{"formula": "In2SeS", "case": "sheet", "xc": "HSEsol", "electron affinity [eV]": 4.14}
{"formula": "AgCuPdSn", "sg": "R3m", "case": "at p = 6 GPa", "xc": "PBEsol+D3(BJ)", "theoretical Eg [eV]": 0.00}
{"formula": "TiMoCo2Si2", "sg": "P21/m", "xc": "DFT (PBE)", "average DOS within approximately ±0.4 eV of the Fermi level [states/eV per atom]": 0.704}
{"formula": "W2S3Se", "case": "sheet, +2% biaxial strain in its plane", "xc": "PET-OMAD-S (machine-learned potential)", "strain energy Es [meV/atom]": 12.35, "average in-plane stress (tensile positive) [N/m]": 3.309}